DFT results

calcium zirconate (space group Cmcm)
functional: r2SCAN+D3(BJ)
energy of formation: -3.60 eV per atom
experiment: CaZrO3 (Pnma): formation enthalpy = -1766.9 kJ/mol (298 K)